Simulation summary

formula, symmetry, theory, result
tetragonal Fe₂NiRh₉, "P4/mmm, No. 123", r2SCAN with spin–orbit coupling, m_orb(Fe) for M ∥ c 0.057 μB; iron orbital moment m_orb for S ∥ a 0.062 μB
Sc3Zr3FeTe2, P-62m, r2SCAN with spin–orbit coupling, m_orb(Sc) for M ∥ c -0.005 μB; m_orb(Fe) for M ∥ c 0.056 μB; Sc orbital magnetic moment (spin quantization axis along [120]) -0.003 μB; Fe orbital magnetic moment (spin quantization axis along [120]) 0.054 μB
Sr3MnTi2O9, P-3m1, r2SCAN with spin–orbit coupling, manganese orbital moment m_orb for S ∥ a -0.014 μB; Mn orbital moment for magnetization along [0.03 0.06 1] -0.015 μB
EuClF, P4/nmm, r2SCAN with spin–orbit coupling, m_orb(Eu) for M ∥ c -0.009 μB; europium orbital moment m_orb for S ∥ a -0.005 μB
tetragonal CrFeNi₂, "I4/mmm, No. 139", r2SCAN with spin–orbit coupling, m_orb(Cr) for M ∥ c -0.007 μB; m_orb(Fe) for M ∥ c 0.054 μB; chromium orbital moment m_orb for S ∥ a -0.001 μB; iron orbital moment m_orb for S ∥ a 0.048 μB
orthorhombic Sr₂RhO₃, "Immm, No. 71", r2SCAN with spin–orbit coupling, rhodium orbital moment m_orb for S ∥ a 0.022 μB
tetragonal MnPt₂Cu, "I4/mmm, No. 139", r2SCAN with spin–orbit coupling, Mn orbital moment for magnetization along [0 1 −0.82] 0.029 μB; Pt orbital moment for magnetization along [0 1 −0.82] -0.014 μB; manganese orbital moment m_orb for S ∥ a 0.038 μB
tetragonal Ti₂MnSi₂, "P4/mbm, No. 127", r2SCAN with spin–orbit coupling, m_orb(Ti) for M ∥ c -0.012 μB; m_orb(Mn) for M ∥ c 0.011 μB; titanium orbital moment m_orb for S ∥ a -0.009 μB; manganese orbital moment m_orb for S ∥ a 0.013 μB
rhombohedral GdInTe₂, "R3̄m, No. 166", r2SCAN with spin–orbit coupling, Gd orbital moment for magnetization along [0.29 0.58 1] 0.027 μB
tetragonal HfNiRh₄Zn₂, "P4/mmm, No. 123", r2SCAN with spin–orbit coupling, m_orb(Rh) for M ∥ c 0.022 μB; hafnium orbital moment m_orb for S ∥ a -0.007 μB; rhodium orbital moment m_orb for S ∥ a 0.021 μB
Na2Fe(SO4)F3, P21/m, r2SCAN with spin–orbit coupling, Fe orbital moment for magnetization along [−0.53 0 1] 0.013 μB; Fe orbital moment for magnetization along [1 0 0.55] 0.013 μB
orthorhombic Fe₂Rh₃Pt₃, "Pmmm, No. 47", r2SCAN with spin–orbit coupling, orbital magnetic moment of iron with spins along the b axis 0.064 μB; iron orbital moment m_orb for S ∥ a 0.066 μB